We ran PET-OMat-S (machine-learned potential) on Cl9Ga5 [No. 167] (at 6 GPa) and found that its volume is 21.1 A^3/atom. When Al9Ta2Ti [No. 69] is calculated with vdW-DF-C09 (remark: doubtful: it includes the strain energy of another functional's geometry), the formation energy from the elements is -0.34 eV atom⁻¹. We ran CHGNet 0.3.0 (machine-learned potential) on HfNbO6Pb2 [No. 123] (+0.75% biaxial strain in the (100) plane) and found that its E(ε) − E(0) is 1.307 meV per atom and its mean in-plane stress σ∥ (positive = tensile) is 1.997 GPa. When Ba2O6TiZr [No. 225] (-1.5% uniaxial strain along [111], other dimensions held) is calculated with PBE, the E(ε) − E(0) is 3.056 meV per atom and the uniaxial stress (+ tensile, − compressive) is -4.486 GPa. We ran PET-MAD-S 1.6 (machine-learned potential) on CuPt-ordered AsGa2Sb and found that its volume is 25.8 A^3/atom. We ran LDA on YCoPb5 [P4/mmm] and found that its magnetization M is 0.07 μ_B/atom. When a sheet of WMoSe4 (+3% biaxial strain in its plane) is calculated with rSCAN, the ionization potential is 5.55 eV. We ran PBE on FeNNa [No. 186] (-1% biaxial strain in the (10-10) plane) and found that its lowest zone-center optical phonon frequency (negative if imaginary) is 56.21 cm^-1.